DFT results

formula & symmetry & system & functional & calculated band gap [eV] \\
\hline
SrGeSe$_3$(001) surface & No. 12 & thickness t = 9.4 Å & HSE06 & 2.60 \\